Formula, Space group, Case, Functional, Result
Au4Te2SeS, Cm, -, PET-MAD-S 1.6 (machine-learned potential), polycrystalline shear wave velocity 0.891 km s⁻¹; Debye characteristic temperature from elastic data 101.1 K
HgAcO6I, P312, +2% (10-10) biaxial strain, r²SCAN, unit-cell parameter c 5.224 Å; ρ 7.514 g/cm3; mean nearest-neighbour (NN) spacing 2.011 Å; distance from actinium to the closest atom in its first coordination shell 2.522 Å; longest Ac–neighbour distance in the first coordination sphere 2.588 Å; ε⊥ (normal to the (10-10) plane) -2.222 %
AlPdTi, P63/mmc, -, HSE12, "near-Fermi-level density of states (DOS, window half-width ≈ 0.2 eV) 0.423 states/eV per atom"
Ni7Ir, Fm-3m, -, PBEsol+DMFT, maximum dynamically screened moment of a d shell in the paramagnetic state 0.472 μ_B; largest instantaneous d-shell moment m_inst 1.052 μ_B; effective mass enhancement 2.007
NdCdMg2, Fm-3m, -, GGA-PBEsol, magnetization M 0.92 Bohr magnetons per atom
BiSrBaBr, R-3m, -, rev-vdW-DF2, average volume per atom 43.2 Å3/atom
Ca2BaS3, Immm, -, HSE06, theoretical lowest direct band-gap energy E_dir 3.001 eV
Na2CuAsS4, I-42m, -, HISS, theoretical lowest direct band-gap energy E_dir 2.698 eV
GaScCu2S4, I-4, -, MACE-MPA-0 (machine-learned potential), average volume per atom 20.3 Å3/atom
Zn6Cd2S5Se3, P3m1, -, PET-OMat-S (machine-learned potential), ΔHf -0.72 eV/atom
La3NiO, Pm-3m, -, SCAN, "near-Fermi-level density of states (DOS, window half-width ≈ 0.2 eV) 1.185 states/eV per atom"
NbScO4, C2/m, "+2.4% biaxial strain in (001), no Poisson relaxation", HSE06, lowest optical-branch frequency at the BZ center (negative for an imaginary mode) -33.11 cm^-1